Computed values

formula & symmetry & system & measured & functional & remark & result \\
\hline
Li2Mg3As2Se & No. 123 & - & - & r2SCAN & - & density of states within about 0.4 eV of the Fermi level 0.178 states/eV per atom \\
zirconium(IV) oxide & No. 137 & (100) facet, 3.6 Å film & ZrO2 (tetragonal, P42/nmc): mean surface energy = 0.9 J/m² (nanostructure, surface enthalpy, nanocrystalline samples, area from XRD crystallite size, oxide melt solution calorimetry) & PBE & doubtful: it includes the strain energy of another functional's geometry & surface energy 0.83 J/m2 \\
HfSnO4 & No. 65 & aluminum at the tin position (Al_Sn), under +1.6% of biaxial strain in the (100) plane ({110} on the underlying tetragonal axes), 1 in 4 & - & revPBE & doubtful: it includes the strain energy of another functional's geometry & substitution energy -0.86 eV \\
FeAs4 & No. 15 & (001) facet, 14.8 Å film & - & PBEsol & doubtful & mean distance to the nearest neighbour 2.307 Å; distance between the film's outermost nuclei 12.77 Å; shortest distance between two atoms 2.207 Å \\
Ba2Pd7Hg3O14 & C2/m & neutral O vacancy (site 5 of 5), 26-atom cell & - & PBE & - & density of states within about 0.4 eV of the Fermi level 0.262 states/eV per atom \\
FeSb2 & Pnnm & (010) surface, 6.4 Å film & - & PBEsol & doubtful & work function 4.68 eV \\
AuAlSe2 & Pmn21 & sheet, 4 layers & - & PBE+D3(BJ) & - & electron affinity 4.33 eV \\
Cd2Hg3Se2Te3 & No. 8 & - & - & MACE-MPA-0 (machine-learned potential) & without LO-TO splitting & top optical phonon 159 cm-1 \\
Li2AuGe & No. 216 & neutral lithium-site vacancy (V_Li) (next to 4 Au and 4 Li), 32-atom cell, from the pure elements & - & PBE+D3(BJ) & doubtful: it includes the strain energy of another functional's geometry & defect formation energy 1.51 eV \\
SnGeSb4Te8 & No. 8 & - & - & HSE06@PBE & doubtful: the gap is so narrow that the bands may be crossed or inverted & calculated band gap 0.13 eV \\
platinum disulphide & - & nanosheet & - & PBEsol & - & electron affinity 4.64 eV \\
Li2CaSi & P4/mmm & - & - & PBE & - & lattice constant a 3.552 Å; lattice constant c 6.616 Å; density 1.632 g/cm³; mean distance to the nearest neighbour 2.747 Å; shortest distance between two atoms 2.465 Å \\
LaBiAl2O6 & R3 & - & - & MACE-MPA-0 (machine-learned potential) & - & energy of formation -2.84 eV/atom \\
Ti2Mo5 & No. 69 & - & - & r2SCAN & - & density of states within about 0.4 eV of the Fermi level 0.837 states/eV per atom \\
C40 niobium disilicide & No. 180 & (0001) facet, 6.6 Å film & - & PBEsol & - & surface energy 2.51 J/m2 \\
Cs2NaScF6 & No. 225 & (110) facet, 9.1 Å film & - & LDA & - & ionization energy 8.06 eV \\
HfSTe & P3m1 & - & - & vdW-DF-C09 & - & density of states within about 0.2 eV of the Fermi level 0.213 states/eV per atom; mean Fermi velocity 3.809 10⁵ m/s \\
tetragonal zinc(II) fluoride & - & (001) facet, 4.7 Å film & - & SevenNet-0 (machine-learned potential) & - & surface energy 0.69 J/m2 \\
VCoNiSi3 & No. 160 & - & - & PBE & doubtful: it includes the strain energy of another functional's geometry & energy of formation -0.42 eV/atom \\
Sn2S3Te & No. 156 & - & - & PBE+D3(BJ) & - & lattice constant a 3.746 Å; lattice constant c 12.11 Å \\
rhombohedral diindium trioxide & - & (0001) facet, 12.1 Å film & In2O3 (Ia-3): ionisation energy = 8.15 eV & LAK & - & ionization energy 6.46 eV \\
gold & - & thin film exposing the (001) face, about 10 Å thick, with Fe for the outermost Au & - & LDA & - & work function 3.98 eV \\
wurtzite aluminium antimonide & No. 186 & germanium at the aluminum position (Ge_Al), 5.56% Ge & - & HSEsol & doubtful & net spin moment of the cell 1 μB \\
RuCoSi4 & C2/m & - & - & r2SCAN & - & density of states within about 0.4 eV of the Fermi level 0.325 states/eV per atom \\